| formula | system | method | remark | adsorbate binding energy E<sub>b</sub> (more negative = stronger binding) [eV] |
|---|---|---|---|---|
| H<sub>2</sub>Se adsorbed on hydroxylated m-HfO<sub>2</sub>(-111), 2.3 terminal + 2.3 bridging OH nm⁻² | not dissociated, surface concentration 0.76E14 cm-2 | RPBE-D3//r²SCAN+rVV10 | not checked against measurements; at best metastable, as a reacted form is lower in r2SCAN+rVV10 | -0.61 |
| N<sub>2</sub>O/Si(100) adsorption system, bare p(2×2) substrate with buckled dimers | not dissociated, surface concentration 0.85E14 cm-2 | HSE06-D3//r²SCAN+rVV10 | the same calculation in r2SCAN+rVV10 missed its lab check; at best metastable, as a reacted form is lower in r2SCAN+rVV10 | -1.01 |